First-principles data

crystal  space group  case  theory  remark  result
perovskite SrTiO₃ with 1 Sr replaced by La and 1 Ti by Al in a supercell of 4 formula units  -  lowest arrangement found, (001) film clamped to the lattice of LaNiO3, space group P2, pseudocubic axes a ≤ b  LDA  not checked against measurements; for one orientation of the dopants; omits the quantum motion that keeps real SrTiO3 non-polar; includes local shifts around the defects  mean polar displacement of Ti along a 0.000 Å; mean polar displacement of Ti along b 0.000 Å; mean polar displacement of Ti along c 0.006 Å; ionic polarization from formal charges 0.4 μC/cm²
Hacac adsorbed on Sc/Si-terminated ScSi(010) (axes c < a < b)  -  Hacac: acetylacetone (enol)  RPBE//rev-vdW-DF2  the same calculation in rev-vdW-DF2 missed its lab check on binding energies; the program warned about an electronic state  harmonic free energy of adsorption at 10 Pa (200 °C) 0.12 eV; harmonic free energy of adsorption at 10 Pa (300 °C) 0.42 eV; harmonic free energy of adsorption at 10 Pa (400 °C) 0.71 eV
the reaction Ru(cymene)(chd)* → Ru(cyclo[C(C(CH3)2)CHCHC(CH3)CHCH])(chd)* + H* on Ru(0001) precovered with 5.0 H per nm²  -  1.59 nm² cell, chd: 1,3-cyclohexadiene, cymene: p-cymene  r2SCAN+rVV10//rev-vdW-DF2  the same calculation in rev-vdW-DF2 missed its lab check on clean surfaces' barriers; the search may have missed a lower arrangement of the layer  activation barrier from the adsorbed reactant 0.29 eV; energy of the transition state less that on the clean surface, both relative to the gas 0.17 eV
tungstenite (tungsten(IV) sulfide)  #194  carbon-hydrogen pair (C_S–Hᵢ), 2H polytype, at the measured lattice, charge -1, atom: W with 1 C at 2.11 Å and 5 S at 2.40 to 2.41 Å, 2.1 Å from the defect  r2SCAN ΔSCF  such values missed their lab check, which had only other elements  core-level W 4f binding-energy shift (relative to the perfect crystal) -0.71 eV; initial-state part of the W 4f shift (relative to the perfect crystal) -0.75 eV; final-state (screening) part of the W 4f shift (relative to the perfect crystal) 0.04 eV
diamond cubic elemental silicon  -  gold-nitrogen pair (Au_Si–N_Si), charge +1, spin 1/2, about C1 symmetry, nucleus: Si with 4 Si at 2.35 to 2.36 Å, 7.84 Å from the atom with the most spin  PBEsol on HSE06 geometries  the isotropic part lacks core polarization  isotropic ²⁹Si hyperfine coupling a -14.1 MHz; axial ²⁹Si hyperfine coupling b (A∥ = a + 2b) -3.87 MHz
diamond (carbon)  -  magnesium-carbon pair (Mg_C–Cᵢ), charge -2, atom: Mg with 11 C at 1.89 to 2.59 Å, part of the defect  r2SCAN ΔSCF  such values missed their lab check, which had only other elements; the frozen core may make Mg's shifts 10 to 20% too large  core-level Mg 2p binding-energy shift (relative to Mg on C's site at charge -2) 2.18 eV; initial-state part of the Mg 2p shift (relative to Mg on C's site at charge -2) 1.96 eV; final-state (screening) part of the Mg 2p shift (relative to Mg on C's site at charge -2) 0.22 eV
AlN(0001) surface terminated by NH₂ on three quarters of the top Al and by NH₃ on the remaining quarter  -  reaction N-H* + Ru(EtCp)(NC4H4) → N-Ru(NC4H4)* + EtCpH (Ru(EtCp)(NC4H4) = (ethylcyclopentadienyl)(pyrrolyl)ruthenium), 1.00 nm² cell, gas at 10 Pa  transition-state theory on optB88-vdW//r2SCAN+rVV10  r2SCAN+rVV10 missed its lab check on sticking probabilities; a higher saddle may lie on the way; a lower path may exist; a structure isn't fully relaxed; crowded by its periodic images; the polar slab has an unscreened field; with estimated vibrations  log10 of the net rate per site in s⁻¹, ignoring competing reactions (150 °C) -18.4; log10 of the net rate per site in s⁻¹, ignoring competing reactions (250 °C) -14.9; log10 of the net rate per site in s⁻¹, ignoring competing reactions (350 °C) -12.5; log10 of the net rate per site in s⁻¹, ignoring competing reactions (450 °C) -10.9
wurtzite gallium mononitride  -  boron-fluorine pair (B_Ga–F_N), in its lowest form at each charge  r2SCAN  its two charges lie on unlike sites or axes; not checked against measurements  transition level above valence band (+2/0) 2.15 eV; pressure coefficient of the transition level's height above the valence band (+2/0) -11 meV/GPa; pressure coefficient of the transition level's depth below the conduction band (+2/0) 46 meV/GPa
InGaZnO₄ quenched into the amorphous state at 270 K ps⁻¹  -  O atom (bonded to 3 In and 1 Ga at 1.86 to 2.45 Å), defect-free, quenched sample 1  LAK on r2SCAN geometries  such values missed their lab check; a learned potential made the glass  quadrupole coupling C_Q of ¹⁷O 2.91 MHz
single Sb atom on freestanding monolayer 1H-TaS₂ with an O_S substitutional defect in the upper face  -  where it lands from below  rev-vdW-DF2  -  Bader charge of Sb 0.96 e; Hirshfeld moment of Sb 0.00 μB; net spin moment 0 μB; shortest Sb-S distance 2.52 Å; shortest Sb-Ta distance 3.02 Å
Ru(cyclo[CCHCHCHCHCH])(chd) adsorbed on Al-terminated RuAl(100)  -  chd: 1,3-cyclohexadiene  optB88-vdW//rev-vdW-DF2  the same calculation in rev-vdW-DF2 missed its lab check  formation energy (against Ru(s), CH4(g) and H2(g)) 11.07 eV
a free-standing (101) film of 8 cation layers cut from polar orthorhombic (Pca21) HfO2  -  polar axis c, with 1 × (O replaced by N on the positive face and O replaced by F on the negative face) per 36 Å² cell  r2SCAN+rVV10  not checked against measurements  change from the bulk in the spacing between cation layers 7 and 8 (counted from the polarization's positive face) -9.5 %